With r²SCAN, we obtain for the Li-Th-Ir compound LiThIr4 in No. 216 a mean atomic volume of 17.5 A^3/atom.

Calculations on U2V2O11 (uranium vanadium oxide) in No. 14 with strained cells' stresses (r²SCAN) yield a longitudinal elastic constant supplied to AMSET of 69 GPa.